Simulation summary

Formula & Case & Functional & Remark & Quadrupole coupling C_Q of ¹⁷O [MHz] \\
\hline
amorphous ternary oxide containing indium and gallium in a mole ratio of 1 to 5 & O atom (bonded to 1 In and 2 Ga at 1.84 to 2.09 Å), pristine structure from quench run 3 & HSE06 on r2SCAN geometries & such values missed their lab check; a learned potential made the glass & 5.05 \\